Calculated properties

Nb2O5 (amorphous), reaction Nb-O + NH3 → Nb-NH2 + H-O of one molecule with one Nb-O bond, one bond selected for low ETS, r = 3.39 Å, CN(attacked Nb) = 5 O, CN(leaving O) = 2 Nb, θ(Nb–O–Nb) = 113° and 134° relative to the bond | transition-state theory on r2SCAN+rVV10 (remark: not checked against measurements; a learned potential made the glass; other bonds change too; may be several orders of magnitude too high; the search is unsure in glasses with a metal; includes the molecule's move from another atom, where it may react more easily; the attacked bond doesn't fully break; no tunnelling or back reaction) | log10 of the reaction rate constant k in s⁻¹ at 25 °C, starting from the molecular precursor state beside the bond: -2.0